First-principles data

Within PET-OMat-S (machine-learned potential), CaGeN2 (space group I-42d) is found to have an atomic volume of 13.6 Å³ per atom. Sc<sub>4</sub>Ru<sub>3</sub>In intermetallic (space group P4/mmm, no. 123) was studied in PET-OMat-S (machine-learned potential), where its lowest q = 0 optical phonon frequency ν<sub>opt</sub> (minus sign if imaginary) equals 96.19 cm-1. SrGe2I6 (space group C2/m) was studied in rVV10, where its formation enthalpy equals -1.15 eV atom⁻¹. Within PET-OMAD-S (machine-learned potential), ordered GaAs<sub>0.6</sub>Sb<sub>0.4</sub> (space group R3m, no. 160) is found to have a formation enthalpy of -0.21 eV atom⁻¹. Within AM05, RhSn<sub>2</sub> intermetallic (space group I4/mcm, no. 140) (+1% equibiaxial strain in (001)) is found to have a calculated VBM–CBM gap of 0.00 eV. When unstrained RhSn2 (C16, I4/mcm) is measured, the band gap is 0 eV (a metal, no gap). Within PBEsol, CdHg4S5 (space group Imm2) (remark: without LO-TO splitting) is found to have a highest optical phonon frequency at Γ of 280 cm-1. AgTi<sub>4</sub> intermetallic (space group I4/mmm, no. 139) was studied in LDA, where its DOS within ~0.2 eV of E<sub>F</sub> equals 1.204 states/eV per atom. Within r2SCAN+D3(BJ), Au<sub>2</sub>P<sub>2</sub>Se<sub>3</sub>O (space group Cm, no. 8) is found to have a first-shell ⟨d⟩ at the O site of 1.536 angstrom.